First-principles data

- palladium cluster (n = 4) on a monolayer MoTe2 support, lowest-energy flat-lying configuration: r2SCAN+rVV10 shortest Pd-Pd bond length in the cluster 2.76 Å, shortest distance to a surface Te atom 2.49 Å, cluster net charge from Bader analysis -0.63 e, net Hirshfeld spin moment of the cluster 0.0 μB, binding energy of the cluster to the surface, relative to the free cluster in the same frozen geometry (positive if bound) 7.56 eV
- h-boron nitride (P63/mmc), vacancy–C complex (V_{B}–C_{B}), at the measured lattice, charge -1, Cs symmetry, local vibrational mode: the only one, mainly a stretch of N-C: r2SCAN harmonic vibrational frequency 1662 cm-1, harmonic LVM frequency (defect carbon as ¹³C instead of ¹²C) 1632 cm-1, harmonic vibrational frequency with one ¹⁴N atom 1.27 Å from the defect's C replaced by ¹⁵N 1642 cm-1